r2SCAN meta-GGA gives Ga1 S5 Sr2 Y1 (Cmc2₁) a C44 of 23.5 GPa, a C55 of 39.0 GPa and a C66 of 32.3 GPa. r2SCAN meta-GGA gives B1 Pt2 Sc1 (P6₂22) a C11 of 277 GPa, a C12 of 152 GPa, a C13 of 151 GPa, a C33 of 253 GPa and a C44 of 43.1 GPa. r2SCAN meta-GGA predicts that scandium orthoniobate (ScNbO₄) (C2/c) has a C44 of 24.9 GPa, a C55 of 115 GPa, a C66 of 42.7 GPa, a C15 of 10.3 GPa, a C25 of -13.1 GPa and a C35 of -23.0 GPa. r2SCAN meta-GGA predicts that NaTmGeO4 (Pnma) has a C11 of 182 GPa, a C12 of 65.6 GPa, a C13 of 76.7 GPa, a C22 of 164 GPa, a C23 of 60.2 GPa and a C33 of 181 GPa. r2SCAN meta-GGA gives Yb3Pt2Ga9 (Immm) a C11 of 170 GPa, a C12 of 64.3 GPa, a C13 of 58.1 GPa, a C22 of 128 GPa, a C23 of 55.9 GPa and a C33 of 172 GPa. r2SCAN meta-GGA gives Co1 Fe4 (Fmmm) a C11 of 260 GPa, a C12 of 150 GPa, a C13 of 156 GPa, a C22 of 316 GPa, a C23 of 87.2 GPa and a C33 of 331 GPa. r2SCAN meta-GGA predicts that As1 Zn1 Zr2 (Amm2) has a C11 of 196 GPa, a C12 of 111 GPa, a C13 of 80.1 GPa, a C22 of 178 GPa, a C23 of 83.2 GPa and a C33 of 244 GPa. r2SCAN meta-GGA gives Mg2 Sr2 Zn1 (C2/c) a C11 of 37.1 GPa, a C12 of 19.6 GPa, a C13 of 17.7 GPa, a C22 of 38.4 GPa, a C23 of 18.2 GPa and a C33 of 41.8 GPa. r2SCAN meta-GGA gives Hf5 In1 Mn4 (P4/mmm) a C11 of 225 GPa, a C12 of 55.1 GPa, a C13 of 88.3 GPa, a C33 of 157 GPa, a C44 of 63.0 GPa and a C66 of 52.0 GPa. r2SCAN meta-GGA predicts that calcium metagermanate (CaGeO₃) (P1̄) has a C11 of 134 GPa, a C12 of 41.7 GPa, a C13 of 49.2 GPa, a C22 of 115 GPa, a C23 of 43.2 GPa and a C33 of 175 GPa. r2SCAN meta-GGA predicts that Ca3 Cu2 Mg2 P4 (P3̄m1) has a C11 of 160 GPa, a C12 of 45.1 GPa, a C13 of 32.8 GPa, a C33 of 109 GPa, a C44 of 47.5 GPa and a C14 of 1.1 GPa. r2SCAN+rVV10 predicts that beta-tetrabromosilane has a C46 of -0.5 GPa. r2SCAN meta-GGA predicts that O5 S2 Y2 Zr2 (I4/mmm) has a C11 of 238 GPa, a C12 of 65.9 GPa, a C13 of 104 GPa, a C33 of 220 GPa, a C44 of 33.4 GPa and a C66 of 81.5 GPa. r2SCAN meta-GGA gives ordered CaAuIn₁.₅Al₀.₅ (Cm) a C11 of 115 GPa, a C12 of 40.5 GPa, a C13 of 36.2 GPa, a C22 of 123 GPa, a C23 of 58.9 GPa and a C33 of 99.8 GPa. r2SCAN meta-GGA predicts that potassium metatitanate (K₂TiO₃) (Cmcm) has a C11 of 101 GPa, a C12 of 40.7 GPa, a C13 of 15.8 GPa, a C22 of 97.6 GPa, a C23 of 40.8 GPa and a C33 of 171 GPa. r2SCAN meta-GGA predicts that K3 O4 Pt2 (Cmcm) has a C44 of 9.9 GPa, a C55 of 26.0 GPa and a C66 of 10.5 GPa. r2SCAN meta-GGA gives ordered Hf₀.₈Ti₀.₂Zn (P4/mmm) a C11 of 156 GPa, a C12 of 107 GPa, a C13 of 106 GPa, a C33 of 158 GPa, a C44 of 90.6 GPa and a C66 of 94.0 GPa. r2SCAN+rVV10 gives As4 Ba3 Ca3 P2 (P6̄2m) a C11 of 70.7 GPa, a C12 of 30.7 GPa, a C13 of 29.9 GPa, a C33 of 79.8 GPa and a C44 of 20.6 GPa. r2SCAN meta-GGA gives Ba3 Ir1 O6 (C2/m) (remark: elastically unstable) a C44 of 39.8 GPa, a C55 of 46.8 GPa, a C66 of 5.2 GPa, a C15 of 13.3 GPa, a C25 of -16.3 GPa and a C35 of -16.7 GPa. r2SCAN meta-GGA predicts that Ag1 In1 Pd2 Sc4 (R3̄m) has a C11 of 146 GPa, a C12 of 83.4 GPa, a C13 of 70.0 GPa, a C33 of 156 GPa, a C44 of 31.9 GPa and a C14 of -6.7 GPa. r2SCAN meta-GGA gives Al1 Ca2 Zn3 (Cm) a C46 of 7.1 GPa. r2SCAN+rVV10 predicts that Ir1 Ni2 Te6 (C2/m) has a C46 of -6.4 GPa. r2SCAN meta-GGA predicts that Ge4 Mn1 Rh3 Y2 (P4̄m2) has a C11 of 172 GPa, a C12 of 96.6 GPa, a C13 of 116 GPa, a C33 of 192 GPa, a C44 of 50.7 GPa and a C66 of 32.4 GPa. r2SCAN meta-GGA gives La11Ni4Ge6 (C2/m) a C44 of 38.7 GPa, a C55 of 18.9 GPa, a C66 of 28.5 GPa, a C15 of -6.7 GPa, a C25 of 2.6 GPa and a C35 of -1.7 GPa.